r2SCAN meta-GGA run on Cu2Ga2SSe3, sheet (remark: doubtful) finished: ionization energy = 5.40 eV
DFT-LDA run on S (sulfur) [P3221, trigonal], external pressure of 3 GPa finished: hole mass (harmonic mean over directions) = 0.339 m_e
PBE+D3(BJ) run on NbW3S5Se3 [Pm], +2.25% biaxial strain in the (001) plane, other dimensions held finished: energy relative to the unstrained cell = 13.91 meV/atom, mean in-plane stress, positive in tension = 5.300 GPa
DFT-LDA run on rock-salt TiN [Fm-3m] finished: density of states within about 0.2 eV of the Fermi level = 0.385 states/eV per atom, mean Fermi velocity = 7.602 10⁵ m/s, shear modulus (Hill average) = 214.2 GPa, Young's modulus (Hill average) = 526.9 GPa, elastic constant C11 = 696.5 GPa, elastic constant C12 = 140.2 GPa; vs lab value: shear modulus 192 GPa (cubic), Young's modulus 343 GPa, C11 625 GPa (cubic), C12 165 GPa (cubic)
DFT (PBE) run on TaIrCo2 [P4/mmm, tetragonal] finished: elastic constant C13 = 181.3 GPa, elastic constant C33 = 407.5 GPa, elastic constant C44 = 191.1 GPa
optB88-vdW run on Ag3AuCl4 [P-43m, cubic] finished: volume = 27.5 Å³/atom
r2SCAN meta-GGA run on NbWC2 [Pmm2] finished: density of states within about 0.2 eV of the Fermi level = 0.594 states/eV per atom, mean Fermi velocity = 3.758 10⁵ m/s
HSE06@PBE run on inverse spinel magnesium gallate [Imma, orthorhombic] finished: calculated band gap = 4.46 eV
r2SCAN meta-GGA run on NbMo3C2N2 [Pm, monoclinic], ε_biax = -1.6% in the (010) plane finished: longest distance from Nb to its first shell of neighbours = 2.218 Å, strain normal to the (010) plane = 1.134 %
PBE+D3(BJ) run on NbPt3S6Se2 [P2/m, monoclinic], external pressure of 6 GPa finished: longest distance from Pt to its first shell of neighbours = 2.545 Å, change in volume = -9.092 %
DFT (PBEsol) run on Ag2PbAsI [P3m1, trigonal] finished: elastic Debye temperature = 148.1 K
DFT (PBE) run on ordered InP0.875As0.125 [Cm, monoclinic] (remark: doubtful: it includes the strain energy of another functional's geometry) finished: energy of formation = -0.12 eV/atom
r2SCAN meta-GGA run on CrTaS4, sheet (remark: not the ground state) finished: density of states within about 0.2 eV of the Fermi level = 0.206 states/eV per atom, spin polarisation near the Fermi level = 41.10 %, largest spin moment on one atom = 2.802 μB
DFT (PBE) run on NbW2Mo2 [Fmmm, orthorhombic], +2% uniaxial deformation along [100] finished: density of states within about 0.2 eV of the Fermi level = 0.492 states/eV per atom, energy relative to the unstrained cell = 6.692 meV/atom, uniaxial stress, positive in tension = 6.801 GPa
r2SCAN meta-GGA run on ordered Sn0.125Si0.375Ge0.5 [Cm, monoclinic], ε_biax = +1.5% in the (100) plane finished: lattice constant a = 14.97 Å, lattice constant b = 4.060 Å, lattice constant c = 7.056 Å, density = 4.330 g/cm³, mean distance to the nearest neighbour = 2.447 Å, shortest distance from Ge to its first shell of neighbours = 2.414 Å
PBE0@PBE run on ordered SnS1.5Se0.5 [P3m1, trigonal], ε_biax = -3% in the (11-20) plane finished: calculated smallest direct gap = 2.350 eV
DFT (PBEsol) run on SrMn2BiO6 [I4mm], no spin finished: lattice constant a = 5.489 Å, lattice constant c = 7.261 Å, density = 7.627 g/cm³, mean distance to the nearest neighbour = 1.983 Å
PBE+D3(BJ) run on ordered W0.5Mo0.5S1.5Se0.5 [P3m1, trigonal] finished: energy of formation = -0.88 eV/atom
rSCAN run on CsCl-type LaHg [Pm-3m, cubic] finished: energy of formation = -0.56 eV/atom
MACE-MPA-0+D3(BJ) (machine-learned potential) run on Hf3ZrO8 [Amm2], +1.6% biaxial strain in the (001) plane finished: volume = 11.5 Å³/atom
DFT (PBEsol) run on TiTaMo2 [Fm-3m, cubic] finished: calculated band gap = 0.00 eV
r2SCAN0 run on ScTaO4 (scandium tantalate) [Cmmm, orthorhombic], cell parameters taken from YTaO4 finished: calculated band gap = 5.07 eV
mBJ run on NaOH (sodium hydroxide) [R3m, rhombohedral], shear strain of +1.5% between the [0001] and [11-20] directions finished: mean electron mass = 0.60 m_e
MACE-MPA-0 (machine-learned potential) run on Sc2Ru2AsP [P-6] finished: energy of formation = -1.03 eV/atom